Calculated properties

## bare Ru(0001), H2O adsorbed on a full inhibitor layer of octylphosphonic acid (bound by OctPO3H2 → PC8H18O3* + ½ H2; 5.7 per nm²), 1.57 nm² cell
rev-vdW-DF2//r2SCAN+rVV10 results
remark: r2SCAN+rVV10 missed its lab check on layers' densities and losses; includes a rearrangement of the surface
molecular adsorption energy (negative if bound): -0.96 eV